When an O atom (bonded to 1 In, 1 Ga and 2 Zn; 2.99 Å from the defect) at interstitial H (charge -1; as H on metal; nearest metals Ga at 1.7 Å, Zn at 1.9 Å, Ga at 2.4 Å, Ga at 2.6 Å and Ga at 3.2 Å) in amorphous InGaZnO4 generated with a cooling rate of 3 K/ps is calculated with LAK on r²SCAN geometries (remark: such values missed their lab check; a learned potential made the glass; usually not the lowest form at this charge), the C_Q(¹⁷O) is -1.88 MHz.